DFT results

Calculations on a neutral Ta-on-Hf antisite (site 2 of 2) in Hf3Ta2NbC6 (P-3m1) (36-atom cell, from the pure elements) with r2SCAN+D3(BJ)+SOC (remark: doubtful: it includes the strain energy of another functional's geometry) yield a formation enthalpy of 0.97 eV.
With PET-OMat-S (machine-learned potential), we obtain for a neutral Zr-on-Ni antisite defect (ZrNi) (site 4 of 4) in Zr<sub>2</sub>FeNi<sub>9</sub> (#123) (supercell size: 48 atoms, reference: pure elements) a formation enthalpy of 0.69 eV.
With PET-OMat-S (machine-learned potential), we obtain for a neutral P-on-N antisite defect (PN) (site 2 of 4) in GaAl<sub>5</sub>N<sub>4</sub>P<sub>2</sub> (#156) (supercell size: 36 atoms, reference: pure elements) a formation enthalpy of 1.92 eV.
With r2SCAN+rVV10, we obtain for a neutral Al monovacancy (VAl) (next to 1 As and 3 P) in GaAl<sub>3</sub>P<sub>3</sub>As (#8) (supercell size: 32 atoms, reference: pure elements) a formation enthalpy of 5.50 eV.